First-principles data

- lone molybdenum adatom on a pseudomorphic Pd monolayer film on Cu(111): r²SCAN+rVV10 (remark: a lower site may have been missed; the adatom is metastable, as it's lower once it enters or rearranges the surface; the adatom is partly embedded, or the surface buckles under it; functionals disagree on its spin; the added element's arrangement is assumed) ΔE_ex (exchange with a surface atom) -2.294 eV
- MgO in Fm-3m, interstitial H, charge -1, Td symmetry, local vibrational mode: the only one, 3-fold degenerate: r2SCAN proportion of the vibrational mode's kinetic energy localised on the hydrogen of the defect 0.97
- reaction CoCp(CO)2(g) + 2 Al(C2H5)3(g) → CoAl(s) + Al(C2H5)2Cp(g) + 2 C2H4(g) + 2 C2H6(g) + 2 CO(g): r²SCAN+rVV10//rev-vdW-DF2 (remark: this method missed its lab check, putting depositions too far uphill) ZPE-uncorrected reaction energy (electronic energies only) 0.59 eV, ΔG_rxn (200 °C, each gas at 1 bar) -2.00 eV, ΔG_rxn (300 °C, each gas at 1 bar) -2.50 eV, ΔG_rxn (400 °C, each gas at 1 bar) -2.99 eV
- 8-cation-layer unsupported (101) slab of polar Pmn2_1 HfO2, indexed with a = 3.4 Å, b = 5.1 Å, c = 3.8 Å, no adsorbates, positive and negative faces defined by the polarization of the unrelaxed slab: r²SCAN+rVV10 (remark: not checked against measurements; the film left that phase as it relaxed, and what it became depends on the search) average Bader charge on the cations of cation plane 1, counting from the surface with positive polarization charge 2.58 e, average Bader charge on the cations of cation plane 2, counting from the surface with positive polarization charge 2.64 e, average Bader charge on the cations of cation plane 3, counting from the surface with positive polarization charge 2.65 e, average Bader charge on the cations of cation plane 4, counting from the surface with positive polarization charge 2.65 e, average Bader charge on the cations of cation plane 5, counting from the surface with positive polarization charge 2.66 e, average Bader charge on the cations of cation plane 6, counting from the surface with positive polarization charge 2.66 e
- WCl5 adsorbed on β-Si3N4(0001) with 6.0 OH and 6.0 NH per nm², coverage 0.67 per nm², intact: rev-vdW-DF2//r²SCAN+rVV10 (remark: not checked against measurements; the surface is metastable, as it has a lower form; a bond of the surface opens) adsorbate binding energy E_b (more negative = stronger binding) -1.41 eV
- intermediate in the aqueous oxidation of the Si-Si bond of Si(SiH3)2(OH)-SiH3 (a cluster model of silicon) by HO2⁻, 3 further explicit waters, etchant at 1 mol/L, multistep oxidation; at this point: adduct: B3LYP-D4/C-PCM Si–Si distance to the leaving group 2.358 angstrom
- gas-phase reaction Ga(OMe)3 + NH3 → Ga(NH2)(OMe)2 + MeOH: transition-state theory on ωB97M-V//PBE0-D3(BJ) (remark: not checked against measurements; the saddle lies below the separated products; the reactants first form a complex; the barrier from the reactants' complex may be much higher) common logarithm of the pseudo-unimolecular rate constant in s⁻¹ at 200 °C with the co-reactant at 100 Pa 4.7, common logarithm of the pseudo-unimolecular rate constant in s⁻¹ at 300 °C with the co-reactant at 100 Pa 4.3, common logarithm of the pseudo-unimolecular rate constant in s⁻¹ at 400 °C with the co-reactant at 100 Pa 4.1
- gas-phase reaction AsH2(NHMe) → AsH2 + NHMe: a collision-limit estimate on CCSD(T)//PBE0-D3(BJ) (remark: not checked against measurements) upper bound on log10(k∞/s⁻¹) at 200 °C -8.8, upper bound on log10(k∞/s⁻¹) at 300 °C -4.0, upper bound on log10(k∞/s⁻¹) at 400 °C -0.7
- HfZrO4 (hafnium zirconate) in Pc, O vacancy paired with an Al-on-Hf substitution, polar orthorhombic phase, Hf and Zr in alternate (001) planes, charge 0, spin 1/2, on the O site with 2 Hf and 2 Zr at a mean 2.19 Å, about C1 symmetry, nucleus: Hf with 6 O at 2.03 to 2.21 Å, with the most spin: r²SCAN on HSE06 geometries Voronoi atomic spin population ρ 0.263 electrons
- SiCl4/IrSi(011), Si-terminated, axes b < a < c: rev-vdW-DF2 change in zero-point energy upon adsorption 0.02 eV, adsorbate net charge from Bader charge analysis -0.04 e, change in work function due to adsorption of one adsorbate per 1.57 nm² -0.10 eV, highest harmonic wavenumber of the adsorbate 590 cm-1
- monoclinic zirconium oxide, Sn-on-Zr substitution, most stable configuration of each charge state: r2SCAN (remark: not checked against measurements) lowest principal elastic dipole moment at charge 0 (positive sign: defect expands the lattice) -3.0 eV, second-largest principal component of the elastic dipole tensor for charge state 0 (positive if the defect expands the lattice) -0.6 eV, P_1 in the 0 charge state (elastic dipole principal values ordered P_1 ≥ P_2 ≥ P_3, positive for dilatation of the crystal) 1.8 eV
- gas-phase reaction Si(NMe2)2(OH)2 → Si(NMe2)2(OH) + OH: ωB97M-V//PBE0-D3(BJ) (remark: not checked against measurements) reaction enthalpy for bond cleavage at 298 K 568.0 kJ/mol, ΔG (298 K, 1 bar) 519 kJ/mol, ΔG (500 K, 1 bar) 484 kJ/mol, ΔG (700 K, 1 bar) 450 kJ/mol
- coherent epitaxial Ni film on Au(111), 3 ML: r²SCAN+rVV10 work function Φ 4.16 eV, nearest-neighbour distance between first-layer atoms and substrate Au atoms 2.64 angstrom, first-layer Bader charge per atom 0.20 e, magnitude of the Hirshfeld spin moment per top-layer atom 1.02 μ_B, top-layer d-band centroid relative to the Fermi energy -1.75 eV
- elementary step Co(CO)(NO)* → Co(CO)* + NO* on CoSi2(110) with mixed Co/Si termination: r²SCAN+rVV10//rev-vdW-DF2 (remark: the same calculation in rev-vdW-DF2 missed its lab check) activation barrier relative to the adsorbed reactant 0.18 eV
- amorphous InZnO_x (In/Zn = 1/5), Zn atom (bonded to 4 O; 3.00 Å from the defect) at interstitial H (charge -1; as H on metal; nearest metals Zn at 1.7 Å, Zn at 1.7 Å, In at 2.7 Å, In at 3.0 Å and Zn at 3.0 Å): LAK on r²SCAN geometries (remark: such values missed their lab check; a learned potential made the glass; usually not the lowest form at this charge) C_Q(⁶⁷Zn) 17.6 MHz
- gas-phase dissociation SnMe3(GeH3)⁺ → SnMe3 + GeH3⁺: ωB97M-V//ωB97X-D3(BJ) (remark: not checked against measurements) dissociation energy D_0 2.41 eV
- initially clean GaAs(110) after adsorption of 11.8 Cl atoms per nm², reaction Cl(g) → Cl(surface), 1.35 nm² supercell: HSE06//r²SCAN+rVV10 (remark: r2SCAN+rVV10 missed its lab check on metals; a rebuilt layer, which a real surface needn't reach) average ΔE of reaction over the coverage range from zero to the present coverage -2.73 eV
- elementary step HCOOH* → HCO* + OH* on Mo(110) at an Cl precoverage of 5.3 nm⁻², supercell area of 1.12 nm²: r²SCAN+rVV10//rev-vdW-DF2 (remark: not checked against measurements; the layer rearranges into a higher form than its reference, and a lower one may exist) ΔE_r (each adsorbed species calculated separately) -1.61 eV
- Si(100)-(2×1):H with one H per dimer atom, etch step (*Si)2(*SiH)SiF + HF(g) + H2O(g) → (*Si)2SiF2 + *SiH2 + H2O(g) (HF breaking the Si-Si dimer bond, with H2O as the proton's relay; biaxially strained by -2%), cell area 1.14 nm²: HSE06-D3(BJ)//r²SCAN+rVV10 with a ωB97M-V cluster correction (remark: r2SCAN+rVV10 missed its lab check on barriers) energy barrier from the adsorbed reactants to the transition state 1.14 eV, transition state energy E_TS referenced to the free reactants 0.42 eV, ΔE‡_rev (adsorbed products → TS) 2.15 eV
- N on O's site in amorphous InGaZnO4 (cooled at 3 K/ps), at an O site originally bonded to Ga at 1.85 Å, Zn at 1.96 Å, In at 2.16 Å, In at 2.38 Å: r2SCAN (remark: a learned potential made the glass; not checked against measurements, and a related check on crystals missed; one site in one model) energy of reaction of ½N2 with the oxygen vacancy of charge 0 to give a filled site of charge -1 (Fermi level at the bottom of the conduction band, negative if energetically favourable) -0.34 eV, energy of reaction of ½N2 with the oxygen vacancy of charge +2 to give a filled site of charge -1 (Fermi level at the bottom of the conduction band, negative if energetically favourable) -1.59 eV
- the gas-phase dissociation IrI(CO)⁻ → IrI⁻ + CO: ωB97M-V//ωB97X-D3(BJ) (remark: not checked against measurements; a ground state's spin is unsure) dissociation energy D_0 3.59 eV
- amorphous InGaZnO_x (In/Ga/Zn molar ratio 1/4/1), O vacancy holding one H (charge 0; as H on metal; the missing O was bonded to 1 In and 3 Ga; nearest metals Ga at 1.8 Å, Ga at 2.0 Å, Ga at 2.4 Å, In at 2.5 Å and Ga at 3.3 Å): r2SCAN (remark: not checked against measurements; a learned potential made the glass; this form is never the stable one in HSE06) overall ESR hyperfine broadening from In, Ga and H nuclei (standard deviation σ) 97.6 mT, root-mean-square width of the entire electron spin resonance spectrum arising from indium, gallium and hydrogen hyperfine interactions (neglecting the nucleus that broadens it most) 21.0 mT, PR_spin (fraction of cell, ≈170 atoms) 0.033
- TiB2 (titanium diboride) in P6/mmm, Ru at an interstitial site: optB86b-vdW on r²SCAN geometries (remark: not checked against measurements; may not be converged with the cell's size) heat of solution of Ru from bulk ruthenium 10.67 eV
- 2×1 reconstruction of the clean Si(001) surface, reaction As (second layer) + Si (top layer) → As (top layer) + Si (second layer) (direct exchange between the top two layers; the two bonded atoms swap places directly, with no adatom or vacancy to help), 2.36 nm² supercell: transition-state theory on RPBE//r²SCAN+rVV10 (remark: not checked against measurements; a bare dimer is flat rather than buckled in some state) log10 of k in 1/s for the activated step at a temperature of 400 °C 5.6, log10 of k in 1/s for the activated step at a temperature of 600 °C 7.4, log10 of k in 1/s for the activated step at a temperature of 800 °C 8.5, log10 of k in 1/s for the activated step at a temperature of 1000 °C 9.2
- the gas-phase oxidative addition Rh(EtCp) + Si2H6 → Rh(EtCp)(SiH3)2: ωB97M-V//ωB97X-D3(BJ) (remark: this method missed its lab check on transition metals' reaction enthalpies; a species has a lower, rearranged form) enthalpy of reaction at 298 K -217.5 kJ/mol, ΔG_rxn (100 °C, 1 bar) -146.4 kJ/mol, ΔG_rxn (200 °C, 1 bar) -127.3 kJ/mol, ΔG_rxn (300 °C, 1 bar) -108.4 kJ/mol, ΔG_rxn (400 °C, 1 bar) -89.6 kJ/mol
- α-cristobalite SiO2(101) slab terminated by single silanols at a coverage of 4.9 nm⁻², reaction OH* + BuSH → SBu* + H2O (BuSH = butanethiol), surface cell area 1.63 nm², p = 10 Pa: transition-state theory on rev-vdW-DF2//r²SCAN+rVV10 (remark: this method missed its lab check on sticking probabilities) base-10 logarithm of the per-site net rate in s⁻¹ at 150 °C, assuming no competing reactions -11.8, base-10 logarithm of the per-site net rate in s⁻¹ at 250 °C, assuming no competing reactions -9.9, base-10 logarithm of the per-site net rate in s⁻¹ at 350 °C, assuming no competing reactions -8.5, base-10 logarithm of the per-site net rate in s⁻¹ at 450 °C, assuming no competing reactions -7.6
- Y,Ga-codoped polar orthorhombic (Pca2_1) ZrO2 with Y on 3.12% and Ga on 3.12% of the cation sites and compensating vacancies on 1.56% of the O sites, zero external stress, one Zr30YGaO63 SQS supercell, one domain, index 1 for the long axis and 3 for the polar axis, pointing along P relative to fluorite: PBEsol (remark: not checked against measurements) piezoelectric charge coefficient (d33) -2.0 pm/V, piezoelectric charge coefficient (d31) -1.1 pm/V, piezoelectric charge coefficient (d32) -3.1 pm/V, piezoelectric charge coefficient (d15) -1.9 pm/V, piezoelectric charge coefficient (d24) 12.0 pm/V, d33,f of a substrate-clamped film along the c axis -3.41 pm/V
- dissociation of adsorbed H2 into 2 adsorbed H atoms on Rh(111): harmonic transition-state theory on r²SCAN+rVV10//rev-vdW-DF2 (remark: the same calculation in rev-vdW-DF2 missed its lab check on barriers; it probably has a faster way to split; the slab's lower magnetic state isn't used) log10 of the reverse rate constant in s⁻¹ at 300 °C, per site at unit coverages 8.5, reactive sticking coefficient at 300 °C (log10) 0.0
- amorphous Si2N2O, one H2 molecule, at one cell's bottleneck, in a ring of 5 Si, 4 N and 1 O atoms, centred 1.87 Å from the nearest atom of the undisturbed glass, closest contact H to N 1.93 Å: PBE0-D3(BJ) on r²SCAN+rVV10 geometries (remark: not checked against measurements; a learned potential made the glass) overall permeation barrier along the optimal minimum-energy path (MEP) through the glass, referenced to the isolated gas species 1.50 eV, activation energy for diffusion, from the most stable site to the top of the easiest path through the glass 1.65 eV
- CoCp2 adsorbed on Ge(100)-(2×1), with one H on each dimer atom, coverage 0.78 per nm², intact: r²SCAN+rVV10 (remark: the gap nearly closes, so it's sensitive to the cell and method) Q_Bader(adsorbate), net 0.10 e, adsorption-induced vacuum level shift -0.55 eV, modulus of the adsorbate's Hirshfeld-projected spin magnetic moment 0.85 μ_B
- alpha-aluminium oxide, Bi-on-Al substitution, charge -2, atom: Bi with 6 O at 2.15 to 2.77 Å, part of the defect: HSE06 ΔSCF on r²SCAN geometries (remark: such values missed their lab check, which had only other elements; the frozen core may make Bi's shifts too large) Bi 4f core-level binding energy shift relative to substitutional Bi on the Al site in charge state +2 -5.66 eV
- AlIn3As4 in P-43m, Zr-on-In substitution, ordered alloy: DD-RSH-CAM closest zirconium–arsenic distance, charge state +1 2.60 angstrom, Zr displacement from the ideal lattice site, charge state +1 0.02 angstrom